Calculated properties

Task: estimate the r2SCAN+rVV10 result for the reaction Nb-O + H2O → Nb-OH + H-O of one molecule with one Nb-O bond in non-crystalline Nb$_{2}$O$_{5}$ (at one 1.88 Å bond picked for a low transition state, with the attacked Nb bonded to 5 O, and the leaving O to 2 Nb at an angle of 99° to the bond, in the product) (remark: a learned potential made the glass; other bonds change too; the molecule splits at another bond first; the attacked bond doesn't fully break).
Answer: net atomic charge on the attacked Nb (Bader) 2.77 e, Bader effective charge of the departing O atom -1.23 e, net Bader charge on the reacting molecule's O -1.23 e and partial charge (Bader) on the transferred H 0.66 e